Calculated properties

compound & space group & system & functional & result \\
\hline
monoclinic Na3Ag2F4Br & Cm & - & HSE06 & average electron effective mass 0.48 mₑ \\
monoclinic Ba3Mg2CdO6 & C2 & - & MACE-MPA-0+D3(BJ) (machine-learned potential) & formation energy -2.49 eV/atom \\
NaAg3HfS4 & P-43m & +3.38% shear strain between [001] and [110] & r²SCAN & average nearest-neighbor distance 2.519 Å; minimum distance from S to its nearest neighbors 2.414 Å; longest S–X distance (X = first-shell neighbor) 2.887 Å \\
tetragonal lanthanum copper oxyselenide (LaCuOSe) & P4/nmm & - & HSE06 & formation energy -2.20 eV/atom \\
tetragonal Ta2PdSb3 & P-4m2 & keeping the Zr2PdSb3 lattice & OFR2 & DOS within ~0.2 eV of E_F 0.741 states/eV per atom \\
monoclinic CaHOAt & C2/m & - & r²SCAN+D3(BJ) & volume 21.8 Å3/atom \\
tetragonal Nb2Ge3 & I4/mmm & - & PBEsol & bulk modulus K 156 GPa \\
tetragonal CaGa6 & P4/mmm & - & PBEsol & lowest optical-branch frequency at the BZ center (negative for an imaginary mode) -40.34 1/cm \\